According to r2SCAN+U and HSE06, low-temperature 2H-BaMnO3 has a highest LO frequency of the IR-active modes of 689 cm-1.

According to r2SCAN and HSE06, GdNbO4 (P2/c) has a low-frequency dielectric constant of 17.